Formula & Space group & System & Theory & Remark & Result \\
\hline
Hf$_3$Si & I$\bar{4}$ & - & r2SCAN+D3(BJ)-ATM & - & electronic DOS in a window of about ±0.4 eV centered on the Fermi energy 0.801 states/eV per atom \\
tetragonal potassium tetrahydroborate & - & (100) facet, 4.6-Å-thick slab & GGA-PBEsol & - & surface formation energy 0.21 J/m^2 \\
ilmenite TiNiO3 & - & substitutional potassium on the titanium site, 1 out of 8 & PBEsol+DMFT & not the ground state & largest lasting magnetic moment of any d shell in the paramagnetic regime 1.850 Bohr magnetons; max. d-shell μ$_{inst}$ 1.894 Bohr magnetons \\
RhPt$_5$Ce$_2$B$_2$ & I4/mmm & - & r²SCAN & - & magnetization M 0.12 μB per atom \\
NbAgCs$_2$Se$_4$ & C2/c & I on the Se site (I$_{\mathrm{Se}}$), 1/16 substitution & SCAN+rVV10 & doubtful: it includes the strain energy of another functional's geometry & ΔE$_{sub}$ 0.82 eV \\
La3Bi2Te & Immm & neutral Bi-on-Te antisite, 30-atom cell, from the pure elements & PET-OMAD-S (machine-learned potential) & - & defect formation enthalpy ΔH$_f$ 1.24 eV \\
CuFrF$_3$ & I4/mcm & - & PET-MAD-S 1.6 (machine-learned potential) & - & elastic stiffness constant C$_{44}$ 29.23 GPa; VRH Poisson's ratio 0.272; speed of sound (longitudinal, polycrystalline) 3.311 km/s; shear sound speed (polycrystalline) 1.853 km/s; θ$_D$ from elastic constants 237.2 K \\
SnAuSb & P3m1 & neutral Sn antisite on the Sb site (Sn$_{\mathrm{Sb}}$), 27 atoms per supercell & GGA-PBEsol & doubtful & electronic DOS in a window of about ±0.4 eV centered on the Fermi energy 0.511 states/eV per atom \\